Calculations on a surface Mo atom (bonded to 10 Mo, and to O of the adsorbate; level with the adsorbate-free surface's top heavy atom; one of 2 alike) beside intact adsorbed hexafluoroacetylacetone (enol) on clean Mo(110) (coverage 0.89 per nm²) with r2SCAN ΔSCF on r2SCAN+rVV10 geometries (remark: its lab check passed, but had no case like this) yield a binding energy of the Mo 3d5/2 photoemission line (zero at the Fermi level, calibrated using one measured line) of 227.74 eV, a Mo 3d5/2 relative binding energy (substrate line set to zero) of -0.15 eV, a Mo 3d5/2 XPS shift due to initial-state effects, measured from the substrate's own peak of -0.02 eV and a relaxation contribution to the Mo 3d5/2 chemical shift with respect to the substrate peak of -0.13 eV.